Crystal & Symmetry & Case & Method & Remark & Result & experiment \\
\hline
rhombohedral Ag3AsO3 & R3c & (0001) in-plane biaxial strain of -2% & PBEsol & - & harmonic mean of the directional hole effective masses 1.161 m₀; E_strained − E_unstrained 3.864 meV/atom; average in-plane stress (tensile positive) -2.110 GPa & - \\
cubic ZrSnO3 & Pm-3m & in the unit cell of PbZrO3 & LDA & - & harmonic mean of the directional hole effective masses 0.372 m₀; shear modulus (VRH average) 79.07 GPa; isotropic Young's modulus in the Voigt–Reuss–Hill (VRH) scheme 206.4 GPa; elastic stiffness coefficient c11 345.7 GPa; elastic stiffness coefficient c12 91.91 GPa & - \\
tetragonal ordered Sn0.5Si0.5O2 & I-4 & (110) in-plane biaxial strain of +1% & PBE+D3(BJ) & doubtful & harmonic mean of the directional hole effective masses 4.691 m₀ & - \\
monoclinic Al3AuLi2O6 & C2/m & - & PBE & - & harmonic mean of the directional hole effective masses 0.368 m₀ & - \\
Bi2Sb2SeTe5 & - & sheet & PBE & doubtful & harmonic mean of the directional hole effective masses 1.001 m₀ & - \\
tetragonal Sn2ZrBa3O9 & P4/mmm & - & PBEsol & - & harmonic mean of the directional hole effective masses 1.798 m₀ & - \\
α-V2O5 & Pmmn & +3% biaxial strain in the (100) plane, other dimensions held & PBE & - & harmonic mean of the directional hole effective masses 4.325 m₀; E_strained − E_unstrained 8.855 meV/atom; average in-plane stress (tensile positive) 3.310 GPa & - \\
cubic Cd3Na2Te4 & P-43m & - & LDA & - & harmonic mean of the directional hole effective masses 0.232 m₀; shear modulus (VRH average) 8.86 GPa; isotropic Young's modulus in the Voigt–Reuss–Hill (VRH) scheme 24.42 GPa; elastic stiffness coefficient c11 45.53 GPa; elastic stiffness coefficient c12 27.49 GPa & - \\
trigonal SnZrSe4 & P-3m1 & (0001) in-plane biaxial strain of +2.4% & PBE+D3(BJ) & doubtful: the gap is so narrow that the bands may be inverted & harmonic mean of the directional hole effective masses 0.414 m₀ & - \\
monoclinic ordered In0.25Al0.75N & Pm & - & GLLB-SC & - & harmonic mean of the directional hole effective masses 0.781 m₀ & - \\
cubic perovskite caesium cadmium fluoride & - & - & RPBE+D3 & doubtful & harmonic mean of the directional hole effective masses 1.051 m₀ & - \\
orthorhombic ZnHgCdTe3 & Imm2 & - & LDA & doubtful: the gap is so narrow that the bands may be inverted & harmonic mean of the directional hole effective masses 0.057 m₀ & - \\
tin diiodide & - & ultrathin sheet, in the unit cell of GeI2 & WC & - & harmonic mean of the directional hole effective masses 0.833 m₀ & - \\
ScIn3O6 & R3 & - & PBEsol & doubtful & harmonic mean of the directional hole effective masses 1.931 m₀ & - \\
SnSi6C7 & R3m & +1% biaxial strain in the (0001) plane & r2SCAN & - & harmonic mean of the directional hole effective masses 0.611 m₀; E_strained − E_unstrained 3.641 meV/atom; average in-plane stress (tensile positive) 5.269 GPa & - \\
orthorhombic ordered PbZr0.5Ti0.5O3 & Amm2 & (001) in-plane biaxial strain of -2.25% & PBE & doubtful & harmonic mean of the directional hole effective masses 0.640 m₀ & - \\
SnPSe3 & P21/c & -1% uniaxial strain along [100] & PBE & - & harmonic mean of the directional hole effective masses 0.827 m₀; E_strained − E_unstrained 0.354 meV/atom; uniaxial normal stress (compression negative) -0.387 GPa & - \\
tetragonal ordered AlAs0.5Sb0.5 & P-4m2 & - & PBEsol+D3(BJ)+SOC & - & harmonic mean of the directional hole effective masses 0.164 m₀ & - \\
InGaAl2O6 & R3 & -3.6% biaxial strain in the (0001) plane, other dimensions held & PBE+D3(BJ) & - & harmonic mean of the directional hole effective masses 2.400 m₀; E_strained − E_unstrained 47.12 meV/atom; average in-plane stress (tensile positive) -22.96 GPa & - \\
K4Na4SiGe3As8 & C2 & -2.4% biaxial strain in the (001) plane & PBEsol+D3 & doubtful & harmonic mean of the directional hole effective masses 1.211 m₀ & - \\
orthorhombic ordered Sn0.5Ge0.25Si0.25O2 & Cmmm & - & LDA & - & harmonic mean of the directional hole effective masses 1.375 m₀ & - \\
cubic strontium titanium oxide & Pm-3m & +2% [001] uniaxial strain, lateral dimensions fixed & vdW-DF & doubtful & harmonic mean of the directional hole effective masses 1.259 m₀ & - \\
Zr4HfO10 & Immm & at 3 GPa & r2SCAN & doubtful & harmonic mean of the directional hole effective masses 0.709 m₀ & - \\
orthorhombic yttrium orthoniobate & Cmmm & - & PBE & - & harmonic mean of the directional hole effective masses 2.359 m₀; shear modulus (VRH average) 76.03 GPa; isotropic Young's modulus in the Voigt–Reuss–Hill (VRH) scheme 198.2 GPa & - \\
monoclinic hafnium orthosilicate & P2_1/m & - & r2SCAN & - & harmonic mean of the directional hole effective masses 2.350 m₀ & - \\
beta-tridymite silicon dioxide & P6_3/mmc & (0001) in-plane biaxial strain of +2% & PBEsol & doubtful & harmonic mean of the directional hole effective masses 1.500 m₀; E_strained − E_unstrained 11.48 meV/atom & - \\
orthorhombic TiSi2O6 & C222 & - & PBE & - & harmonic mean of the directional hole effective masses 2.132 m₀ & - \\
tetragonal ordered In0.2Ga0.8P & I-4 & in the unit cell of InGa4As5 & PBEsol & - & harmonic mean of the directional hole effective masses 0.114 m₀ & - \\
double perovskite barium yttrium niobate & - & +2% biaxial strain in (111), no Poisson relaxation & PBEsol & doubtful: the result may have an error that comes from the set-up or the analysis & harmonic mean of the directional hole effective masses 1.494 m₀ & - \\
Sn2Pt2S7Se & P3m1 & -2.25% biaxial strain in the (0001) plane, other dimensions held & LDA & - & harmonic mean of the directional hole effective masses 1.089 m₀ & - \\
21R-SiC & R3m & -2% biaxial strain in the (0001) plane & RPBE & - & harmonic mean of the directional hole effective masses 0.763 m₀ & SiC (6H, P63mc): hole mass 1 m_e (p-type, Hall measurements) \\
orthorhombic thallous chloride & Cmcm & (100) in-plane biaxial strain of -0.5% & PBE & - & harmonic mean of the directional hole effective masses 0.452 m₀ & unstrained TlCl (phase not stated): hole mass 0.98 m_e (transverse, polaron mass, 100 ellipsoid, at 5 K or lower, cyclotron resonance) \\